Calculated properties

r2SCAN gives a neutral B_As center in rhombohedral GaBPAs (space group R3m, rhombohedral) ((0001) biaxial strain ε = -1.2% (indexed on the ordered crystal's axes), 28 atoms per cell) a calculated largest gap near E_F of 0.712 eV and a calculated occupied-unoccupied gap of 0.000 eV.
HSE06 gives a neutral V_N center (site 4 of 4) in orthorhombic ordered Sc₀.₈₇₅Al₀.₁₂₅N (space group Pmmm, orthorhombic) (32-atom simulation cell) a calculated largest gap near E_F of 0.404 eV and a calculated occupied-unoccupied gap of 0.000 eV.
HISS predicts that a neutral V_Co center in tetragonal Na₅Co₂S₄Br (space group I4mm, tetragonal) (36-atom simulation cell) has a calculated largest gap near E_F of 2.772 eV, a calculated occupied-unoccupied gap of 0.878 eV, a total magnetic moment per cell of 1 μB and a largest single-site spin moment (m_max) of 2.458 μB.
r2SCAN predicts that a Hg_Cd center (site 7 of 7) in rhombohedral Cd₇Se₅Te₂ (space group R3m, rhombohedral) (on 1 of 21 sublattice sites) has a calculated largest gap near E_F of 0.444 eV and a calculated occupied-unoccupied gap of 0.444 eV.